Calculated properties

When a hydroxyl's O at interstitial H (charge +1) in In-Ga-Zn oxide (amorphous, 2:1:3 metal atomic ratio) is calculated with LAK with a full core hole on r²SCAN geometries (remark: such values missed their lab check; a learned potential made the glass; some sites include a lasting rearrangement of the glass), the variability (1 SD) of the shift in the intensity-weighted mean energy of the O K-edge absorption across 29 sites is 0.25 eV, the average shift in the center of gravity of the O K-edge absorption relative to the same atom without the defect (8 sites with 2 In and 1 Zn nearest neighbors) is 1.02 eV, the mean O K-edge center-of-mass shift with respect to the defect-free structure at the same site, 3 sites bonded to 3 In is 1.12 eV, the per-atom defect-induced shift of the O K-edge centroid, averaged over the 5 O sites coordinated by 1 In, 1 Ga and 1 Zn is 0.83 eV, the average shift in the center of gravity of the O K-edge absorption relative to the same atom without the defect (5 sites with 1 In and 2 Zn nearest neighbors) is 1.18 eV and the mean O K-edge center-of-mass shift with respect to the defect-free structure at the same site, 5 sites bonded to 3 Zn is 0.93 eV.